HSE06 run on t-phase ZrO2 (P42/nmc) doped with 3.12% La (cation-site basis) and 1.56% F (anion-site basis), fully relaxed, single Zr31LaO63F SQS (remark: the same calculation in r2SCAN+rVV10 missed its lab check) finished: mean static k value at fixed strain = 55.4, minimum principal value of the static relative permittivity tensor at fixed strain = 19.2, ε2^S (static, ε1^S ≤ ε2^S ≤ ε3^S, principal values) = 71.6, maximum principal static dielectric constant, strain-clamped = 75.5